Calculated properties

PBEsol run on monoclinic CuFeV₂O₇ [C2], +0.8% (010) biaxial strain finished: average volume per atom = 11.8 Å³/atom
LDA run on YNbO4 [P2/c] (remark: doubtful: it includes the strain energy of another functional's geometry) finished: E_form = -3.57 eV atom⁻¹
PBE run on orthorhombic SnVGe₂ [Pmm2] (remark: doubtful) finished: Fermi velocity averaged over the Fermi surface = 2.387 10⁵ m/s
revTPSS run on LaYLu2O6 [Pm], -1% uniaxial strain along [100] (remark: doubtful) finished: hole eff. mass (directional harmonic avg.) = 0.998 mₑ
PBE+SOC run on monoclinic Mo₂W₃ [C2/m], with the lattice vectors of Nb₂W₃ finished: electronic DOS in a window of about ±0.2 eV centered on the Fermi energy = 0.512 states/eV per atom
PBE run on trigonal Pb₃Si₂C₃ [P3m1] finished: E_form = 0.86 eV atom⁻¹
PBEsol run on tetragonal TiNb₅CN₅ [P4mm] finished: density ρ = 7.902 g/cm³, mean nearest-neighbor separation = 2.156 Å, unit cell dimension a = 3.085 Å, lattice parameter c = 13.12 Å, mean Ti-site bond distance (CN = 6) = 2.159 Å
r2SCAN run on orthorhombic WRuCuAl [Pmmm], at 5 GPa finished: unit cell dimension a = 2.953 Å, cell parameter along the b axis = 4.287 Å, lattice parameter c = 4.317 Å, density ρ = 11.41 g/cm³, mean nearest-neighbor separation = 2.603 Å, smallest first-neighbour distance of aluminum = 2.603 Å